Calculated properties

1. GaN (P63mc) with Mg on 6.25% of the Ga sites (2.7×10²¹ cm⁻³), periodic array of neutral dopants, at the undoped r2SCAN lattice, no spin-orbit coupling: HSE06 on r2SCAN geometries (remark: not checked against measurements) mag. moment/dopant 0.87 μ_B, Mg local moment 0.01 μ_B, magnetization on the sites adjacent to Mg 0.53 μ_B
2. β-Ga2O3:W (C2/m) with [W] = 3.2×10²¹ cm⁻³ (8.33% of the Ga sites), periodic array of neutral dopants, site beside 6 O, at the undoped r2SCAN lattice, site symmetry m, no spin-orbit coupling: HSE06 on r2SCAN geometries (remark: not checked against measurements) mag. moment/dopant 3 μ_B, W local moment 2.34 μ_B, magnetization on the sites adjacent to W 0.09 μ_B
3. heavily Cd-doped GaN (P6₃mc) at a doping level of 6.1×10²⁰ cm⁻³ (1.39% of Ga replaced), periodic array of neutral dopants, at the undoped r2SCAN lattice, no spin-orbit coupling: LAK on r2SCAN geometries (remark: not checked against measurements; its carriers are neither clearly free nor bound) mag. moment/dopant 0.70 μ_B, Cd local moment 0.03 μ_B, magnetization on the sites adjacent to Cd 0.26 μ_B
4. C2/m β-Ga2O3 with 2.5% Ta substitution on the Ga sublattice (9.5×10²⁰ dopants/cm³), periodic array of neutral dopants, site beside 6 O, at the undoped r2SCAN lattice, no spin-orbit coupling: TASK on r2SCAN geometries (remark: not checked against measurements) mag. moment/dopant 1.01 μ_B, Ta local moment 0.78 μ_B, magnetization on the sites adjacent to Ta -0.06 μ_B